SevenNet-0 (machine-learned potential) run on Co₃PtN (Pm3̄m), (001) biaxial strain, ε = -2% finished: lowest optical phonon at the zone centre (negative if imaginary) = 83.52 cm⁻¹
r2SCAN+SOC run on Pb2SnSe2Te (P-3m1), +4.5% biaxial strain in the (10-10) plane finished: energy relative to the unstrained cell = 27.87 meV/atom, mean in-plane stress, positive in tension = 3.134 GPa
r2SCAN+rVV10 run on ordered HfS₁.₂₅Se₀.₇₅ (Pm) finished: lowest optical phonon at the zone centre (negative if imaginary) = 21.56 cm⁻¹
mBEEF run on Mg₂HgZnTeSe₃ (Pmm2) finished: electron effective mass = 0.16 electron masses
PBEsol run on AgSc₂AsSe₂ (I4̄m2), [100] axis strained uniaxially by +3% finished: energy relative to the unstrained cell = 1.576 meV/atom, uniaxial stress, positive in tension = 0.601 GPa
HLE17 run on CdGaSbSe (R3m) finished: electron effective mass = 0.04 electron masses
HSE06 run on BaSrAsI (R3m), (112̄0) plane strained biaxially by +1.6%, remaining dimensions unchanged finished: calculated band gap = 2.12 eV
PBEsol run on ScGaAlN₃ (I4mm), (110) biaxial strain, ε = +3% (remark: without LO-TO splitting) finished: highest zone-center phonon = 664 cm⁻¹